r2SCAN-L run on Ta3Pd2 (I4/mmm), Au substituting for Pd, 5.56% Au finished: DOS near EF (about ±0.4 eV) = 0.717 states/eV per atom
DFT (r2SCAN) run on V₂W₃N₅ (No. 187) finished: DOS near EF (about ±0.4 eV) = 0.383 states/eV per atom
SG4 run on La₃NiIn₅ (No. 157), Tl_In (9-fold site), 1 out of 15 finished: DOS near EF (about ±0.4 eV) = 0.611 states/eV per atom
optB88-vdW run on Mg₉In₄ (No. 87), Au_Mg (site 3 of 3), 1 out of 27 finished: DOS near EF (about ±0.4 eV) = 0.380 states/eV per atom
v2-sregTM run on Y₂IrSi₂ (No. 12), Rh_Ir, 1 out of 6 finished: DOS near EF (about ±0.4 eV) = 0.598 states/eV per atom
DFT (r2SCAN) run on Nb4B2SnAs (P-6m2) finished: DOS near EF (about ±0.4 eV) = 0.340 states/eV per atom
hybrid DFT (HSE06) run on molybdenum monoarsenide (No. 156), neutral Moᵢ, 36-atom host supercell finished: DOS near EF (about ±0.4 eV) = 0.355 states/eV per atom
DFT (PBEsol) run on TiNbWRu (No. 47), neutral W_Nb, 32-atom host supercell finished: DOS near EF (about ±0.4 eV) = 0.583 states/eV per atom
DFT (r2SCAN) run on LaCu3O4 (Pm-3n), Ag substituting for Cu, 1 in 12 finished: DOS near EF (about ±0.4 eV) = 0.378 states/eV per atom
hybrid DFT (HSE06) run on La₃CoBi (No. 140), Sn_Bi, 1 out of 6 finished: DOS near EF (about ±0.4 eV) = 0.477 states/eV per atom
rMS-RPBEl run on cubic perovskite BaMoO₃ (No. 221), Ce_Ba, 25% Ce doping finished: DOS near EF (about ±0.4 eV) = 0.651 states/eV per atom, DOS spin polarization near EF = 26.17 %, maximum atom-resolved spin moment = 1.026 Bohr magnetons
DFT (LDA) run on ZrCuSn (No. 186), neutral V_Zr, 36-atom host supercell finished: DOS near EF (about ±0.4 eV) = 0.406 states/eV per atom